At the ωB97M-V//r²SCAN+rVV10 level, the etch step (*O)2Si(OH)2 + HF(g) + HF(g) → (*O)SiF(OH)2 + *OH + HF(g) (HF breaking the Si-O back bond, with a second HF as the proton's relay) on hydroxylated (0001) surface of α-quartz SiO2 with 9.7 geminal silanol groups nm⁻² (periodic surface cell, 1.44 nm² in area) (remark: r2SCAN+rVV10 missed its lab check on barriers; a higher saddle may lie on the way; a lower path may exist; the saddle covers only a later part of the step; the saddle covers only part of the step) shows a reverse barrier (from the adsorbed products) of 0.69 eV.
At the rev-vdW-DF2//r²SCAN+rVV10 level, the etch step CCl4(g) → CCl3 (on 2 Re) + Cl (on 3 Re), where the CCl3 is held only through its Cl, with no bond from its C to the surface (CCl4 breaking its C-Cl bond) on bare Re(0001) (1.05 nm² cell) (remark: not checked against measurements; a far lower form of the product probably exists) shows a reverse barrier of 0.80 eV.
At the HSE06-D3(BJ)//r²SCAN+rVV10 level, the etch step (*N)2(*NH)SiBr + HF(g) → (*N)2SiBrF···*NH2 (HF adding across the Si-N back bond (to *NH)) on β-Si3N4(0001) with 6.0 NH2 and 6.0 NH per nm² (1.50 nm² cell) (remark: r2SCAN+rVV10 missed its lab check on barriers; a higher saddle may lie on the way; other bonds change too; the product isn't quite the equation's) shows a reverse barrier of 1.74 eV.
According to RPBE//r²SCAN+rVV10, the etch step *NbBr + *Br → NbBr2(g) (the Nb is an adatom, and takes Br from the terrace) on Nb(110) with 0.8 Br per nm² on its terrace (1.23 nm² cell) (remark: not checked against measurements) has a reverse barrier (from the adsorbed products) of 0.27 eV.
At the HSE06-D3(BJ)//r²SCAN+rVV10 with a ωB97M-V cluster correction level, the reaction GeH3* + H* → GeH2* + H2(g) (elimination from an adsorbed fragment; the group's H leaves with the other site's H) at the two atoms of one dimer (Ge-GeH3 and Ge-H) on hydrogen-passivated (2×1) reconstruction of the silicon (001) surface, outside the reaction site (slab model with a 2.36 nm² lateral cell) (remark: not checked against measurements; may be too high, as the path was followed without spin; the path's product lies well above the lowest) shows a reverse barrier (from the adsorbed products) of 0.20 eV and an overall barrier (largest rise from any state to a later one, desorption included) of 2.41 eV.
At the HISS level, Si dangling-bond defect of the N_2O≡Si type near the interface of Si4O5N2 on Si(001) (1.9 Å into the amorphous Si4O5N2 from interface 1, total charge 0, reaction: Si• + H2O → Si-OH + H) (remark: one path at one site in one model; an end point may not be fully relaxed; more than one step, with one saddle converged; not checked against measurements) shows a reverse barrier of 0.88 eV.
According to RPBE//r²SCAN+rVV10, the reaction WCl5 → WCl4* + Cl* (dissociative adsorption) on Ru(0001) surface, no adsorbates or surface termination groups (slab model with a 1.01 nm² lateral cell) (remark: r2SCAN+rVV10 missed its lab check on barriers; other bonds change too) has a reverse barrier of 0.74 eV.
According to r²SCAN+rVV10, a Si dangling bond (backed by three Si) near the interface of SiO2 on Si0.75Ge0.25(001) strained to Si (0.8 Å into the Si0.75Ge0.25 from interface 2, total charge 0, reaction: Si• + NH3 → Si-NH2 + H) (remark: one path at one site in one model; the bonds that change differ from those named; the released atom ends up bonded, not free; the products have a lower arrangement; not checked against measurements) has a reverse barrier of 0.75 eV.
According to RPBE//r²SCAN+rVV10, the etch step *MoCl3 + *Cl → MoCl4(g) (the Mo is an adatom, and takes Cl from the terrace) on Mo(110) with 3.6 Cl/nm² on the terrace (periodic surface cell, 1.12 nm² in area) (remark: not checked against measurements; a structure isn't fully relaxed; its electronic state is in doubt) has a reverse barrier (from the adsorbed products) of 0.45 eV.
At the DFT-HSE06 level, a-HfO2/a-InGaZnO4 interface with a nearby oxygen vacancy (1.9 Å into the amorphous HfO2 from interface 1, total charge +2, reaction: H in the O vacancy + H on a nearby anion → the vacancy + H2) (remark: one path at one site in one model; not checked against measurements) shows a reverse barrier of 0.44 eV.
According to HISS, a-HfO2/a-InGa3Zn2O8 interface with a nearby oxygen vacancy (6.3 Å into the amorphous InGa3Zn2O8 from interface 1, total charge +1, reaction: H in the O vacancy → the vacancy + H on a nearby anion) (remark: one path at one site in one model; the products have a lower arrangement; not checked against measurements) has a reverse barrier of 1.28 eV and a reaction energy (final less initial state) of 0.08 eV.
At the RPBE//r²SCAN+rVV10 level, the reaction SiH4(g) → SiH3* + H* (dissociative adsorption) at two neighbouring atoms of a step's edge (bare Si and bare Si) on 4H-SiC(000-1) with bilayer-height steps and H termination away from the reaction site (slab model with a 2.62 nm² lateral cell) (remark: r2SCAN+rVV10 missed its lab check on barriers; a barrierless path may exist; a spin crossing wasn't calculated; its electronic state is in doubt) shows a reverse barrier of 2.48 eV.
At the RPBE//r²SCAN+rVV10 level, the reaction SiMe3(NMe2) → SiMe3* + NMe2* (dissociative adsorption) on Au(111) surface, no adsorbates or surface termination groups (slab model with a 1.16 nm² lateral cell) (remark: r2SCAN+rVV10 missed its lab check on barriers; a structure isn't fully relaxed) shows a reverse barrier of 0.61 eV.
At the DFT-HSE06 level, oxygen vacancy near the Al2O3/Ge(001) interface (0.4 Å into the amorphous Al2O3 from interface 1, the upper (001) face of Ge against Al2O3, total charge +1, reaction: H in the O vacancy → the vacancy + H on a nearby anion) (remark: one path at one site in one model; an end point may not be fully relaxed; may include a change elsewhere in the stack; more than one step, with one saddle converged; the path dips below its end; the products have a lower arrangement; not checked against measurements) shows a reverse barrier of 0.61 eV.
According to rev-vdW-DF2//r²SCAN+rVV10, the reaction BH3(g) → BH2* + H* (dissociative adsorption) at the two atoms of one dimer (bare Ge and bare Ge) on adsorbate-free Ge(001)-(2×1) strained biaxially by −3.0% in the surface plane (slab model with a 2.41 nm² lateral cell) (remark: r2SCAN+rVV10 missed its lab check on barriers; other bonds change too) has a reverse barrier of 0.20 eV.
At the DFT-r2SCAN level, a Si dangling bond (backed by two Si and one O) near the interface of HfO2 on Si(001) (0.6 Å into the Si from interface 2, the lower (001) face of Si against HfO2, total charge 0, reaction: Si• + NH3 → Si-NH2 + H) (remark: one path at one site in one model; the bonds that change differ from those named; the released atom ends up bonded, not free; not checked against measurements) shows a reverse barrier of 0.54 eV.
At the rev-vdW-DF2//r²SCAN+rVV10 level, the etch step *HfF2 + HF(g) → *HfF2-F + H (on 1 O) (HF splitting its H-F bond; once the site has reacted with 2 HF) on clean m-HfO2(001) (periodic surface cell, 1.06 nm² in area) (remark: not checked against measurements; a barrierless path may exist; a higher saddle may lie on the way; a lower path may exist; the product is barely a minimum; the saddle covers only a later part of the step; the saddle covers only part of the step; the saddle may be that of another motion; the surface is metastable, as it has a lower form) shows a reverse barrier of 0.01 eV.
According to HISS, an O dangling bond (backed by one Si) near the interface of SiO2 on Si(001) (3.8 Å into the amorphous SiO2 from interface 1, total charge 0, reaction: O-H + H′2 → O-H′ + HH′) (remark: one path at one site in one model; the same calculation in HSE06 missed its lab check) has a reverse barrier of 3.08 eV.
According to HISS, a-HfO2/a-In3GaZn2O8 interface with a nearby oxygen vacancy (1.2 Å into the amorphous In3GaZn2O8 from interface 1, total charge +1, reaction: H in the O vacancy → the vacancy + H on a nearby anion) (remark: one path at one site in one model; the products have a lower arrangement; not checked against measurements) has a reverse barrier of 0.78 eV and a reaction energy (final less initial state) of 0.30 eV.
According to DFT-HSE06, a Si dangling bond with three Si back-bonds in the near-interface region of Si(001) covered by Al2O3 (0.9 Å into the Si from interface 1, the upper (001) face of Si against Al2O3, total charge +1, reaction: Si-H + H in a bond of the channel → bare Si + H2) (remark: one path at one site in one model; an end point may not be fully relaxed; more than one step, with one saddle converged; the path dips below its end; this method missed its lab check) has a reverse barrier of 0.05 eV.
At the DFT-r2SCAN level, a Si dangling bond (backed by two C and one N) near the interface of nitrided SiO2 on 4H-SiC(11-20) (0.6 Å into the 4H-SiC from interface 2, total charge 0, reaction: Si• + H2O → Si-OH + H) (remark: one path at one site in one model; the bonds that change differ from those named; an end point may not be fully relaxed; not checked against measurements) shows a reverse barrier of 0.79 eV.
At the DFT-r2SCAN level, a dangling bond on an N atom bonded to three Ga, near the Al2O3–GaN(0001) interface (1.1 Å into the GaN from interface 2, the N face, (000-1), of GaN against Al2O3, total charge 0, reaction: N-H → bare N + H on a nearby anion) (remark: one path at one site in one model; the end is hardly a minimum; not checked against measurements) shows a reverse barrier of 0.01 eV and a reaction energy (final less initial state) of 2.14 eV.
At the HISS level, a-HfO2/a-InGaZn4O7 interface with a nearby oxygen vacancy (1.8 Å into the amorphous HfO2 from interface 1, total charge 0, reaction: the O vacancy + H2 → 2 H on its cations) (remark: one path at one site in one model; may include a change elsewhere in the stack; not checked against measurements) shows a reverse barrier of 1.94 eV.
At the RPBE level, an interfacial Ge dangling bond (O₂Ge back-bonds) at the Ge(001)/GeO2 interface, structural model 2 (1.1 Å into the amorphous GeO2 from interface 1, total charge 0, reaction: Ge• + HF → Ge-F + H) (remark: one path at one site in one model; a route with other bond changes is lower; an end point may not be fully relaxed; more than one step, with one saddle converged; not checked against measurements) shows a reverse barrier of 0.48 eV.